Simulation summary

Task: estimate the DFT (r2SCAN) result for monoclinic ScVCoB6 in P2/m, #10.
Answer: highest Γ-point phonon frequency without LO–TO splitting 1017 cm^-1, frequency of the lowest-lying optical mode 115 cm^-1 and root mean square phonon frequency ω_rms 573 cm^-1

Task: estimate the phonons at Γ and the response to a field (r2SCAN+rVV10) result for Pb2HfSe4 in Pbam (temperature: 900, bands: hse06, carriers: electrons, doping: 19).
Answer: static dielectric constant εs (AMSET input) 36.1 and effective polar phonon energy 18 meV

Task: estimate the r2SCAN+U result for triclinic CuPt2VO7 in P-1, #2.
Answer: ρ_calc 8.73 g/cc and decomposition energy ΔEd (compound minus competing phases) 61 meV/atom

Q: What does the Boltzmann equation for a metal (r2SCAN, scaled by Ziman's formula, with PBEsol's spin-orbit correction) give for hexagonal Hf3VB8 in P6/mmm, #191 (spin-orbit: if heavy)?
A: The ρph(77 K) from Ziman's formula (r2SCAN, with any SOC correction) is 1.00 μΩ-cm.

Q: What does hybrid DFT (HSE06) give for orthorhombic SiB4O8 in Pba2, #32?
A: The calculated direct gap Eg^dir is 9.90 eV.

Task: estimate the r2SCAN+U result for monoclinic Y4Cr2TaSbO14 in C2/m, #12.
Answer: formation energy -3.2 eV per atom

Q: What does Boltzmann equation in the hybrid HSE06, with Ge's mass set to 28.1 give for LiAlGeSi6As2 in P3m1 (temperature: 300, mass of: Ge, mass: 28.1)?
A: The relative coherence contribution to the lattice thermal conductivity at 300 K (BTE, HSE06, mass of one element modified) is 0.50 %, the Γ_4ph/Γ_total of heat-carrying modes (300 K, BTE, HSE06, modified mass for one element) is 8.5 %, the 50% heat accumulation mean free path Λ50 at 300 K from the Boltzmann transport equation (HSE06, mass substitution on one element) is 99.1 nm, the κL along a at 300 K (HSE06 BTE, one element's mass changed) is 40.29 W/m-K, the lattice thermal conductivity along the b axis at 300 K from the Boltzmann transport equation in HSE06 with the atomic mass of one element changed is 40.29 W/m-K and the c-axis lattice thermal conductivity κl at T = 300 K from Boltzmann transport with the HSE06 hybrid functional and a modified mass for one element is 4.32 W/m-K.

Task: estimate the r2SCAN+D4 result for trigonal Bi2S3 (bismuth sulphide) in P-3m1, #164.
Answer: formation energy -0.4 eV per atom
In the lab, Bi2S3 (orthorhombic, Pnma) shows a formation enthalpy of -143.1 kJ/mol (298 K).

Q: What does DFT (r2SCAN) give for Au2InGaTe4 in I222?
A: The modulus of rigidity is 11 GPa and the Young's modulus E is 27 GPa.

Task: estimate the r2SCAN+rVV10 result for trigonal Si2Te3 (silicon sesquitelluride) in P-31m, #162.
Answer: calculated direct gap Eg^dir 1.75 eV
Experimentally, Si2Te3 (hexagonal, P-31c) has a band gap of 1.89 eV.

Task: estimate the r2SCAN+rVV10 result for rhombohedral LiHfZrRh2CuSn2 in R3m, #160.
Answer: ρ_calc 9.90 g/cc, decomposition energy ΔEd (compound minus competing phases) 28 meV/atom and E_coh 5.31 eV per atom

Task: estimate the r2SCAN+rVV10 result for monoclinic CaO2 (calcium dioxide) in C2/c, #15.
Answer: V/N 12 Å^3/atom

Q: What does hybrid DFT (HSE06) give for orthorhombic ZnSb2 in Pna21, #33?
A: The calculated direct gap Eg^dir is 1.37 eV.

Task: estimate the hybrid DFT (HSE06) result for rhombohedral ordered Ge0.5Si0.5As in R3m, #160.
Answer: calculated direct gap Eg^dir 1.50 eV

Q: What does DFT (r2SCAN) give for hexagonal Sc2ZrCdB4 in P-6m2, #187 (remark: the magnetic order is undecided)?
A: The largest local moment is 0.09 μ_B, the μ_0M_s is 0.06 T, the unsigned degree of spin polarisation at EF is 11 % and the E(lowest non-FM order) − E(FM) is 1 meV per magnetic atom.

Task: estimate the r2SCAN, with HSE06's ε∞ result for orthorhombic LiO3 (lithium ozonide) in Imm2, #44.
Answer: ε(0) 8